DFT results

Crystal	Symmetry	Method	Result
Cd$_{2}$PbK$_{2}$Te$_{4}$	C2/m	r2SCAN+rVV10	electron effective mass along [010] 0.21 mₑ; effective mass of electrons at an angle of 6° to the crystallographic a axis 0.34 mₑ; electron effective mass at 6° from the normal to the ab plane 0.88 mₑ
PdCs$_{2}$Se$_{8}$	I4$_{1}$/acd	HSE06	calculated band gap 2.05 eV
Pt$_{3}$NiY$_{4}$	Pm	r2SCAN	spectral width of the hyperbolic regime 0.00 eV; average interband ε₂ between 800 and 2500 nm 33
In$_{11}$NiLa$_{3}$	P4/mmm	r2SCAN	colour parameter L* 87; CIE 1976 a* coordinate -1; CIE 1976 b* coordinate 4; CIELAB chroma C* 4
CdBa$_{2}$TeO$_{6}$	R-3	r2SCAN shifted to the HSE06 gap	real part of the refractive index at 589 nm with the electric field perpendicular to c 2.02; index of refraction for c-polarized light (589 nm) 2.01
InAgSeS	I2$_{1}$2$_{1}$2$_{1}$	r2SCAN+rVV10	mean Ag Bader volume 22.9 Å3; mean In Bader volume 20.0 Å3; mean Se Bader volume 32.3 Å3; mean S Bader volume 27.9 Å3
BaSn3S4	Pm	r2SCAN+rVV10	average QTAIM charge of Ba 1.44 e; average QTAIM charge of Sn 0.98 e; average QTAIM charge of S -1.09 e
Ru$_{5}$Ta$_{2}$P	Pbam	r2SCAN	R at λ = 450 nm 56 %; R at λ = 550 nm 52 %; R at λ = 633 nm 53 %; R at λ = 650 nm 53 %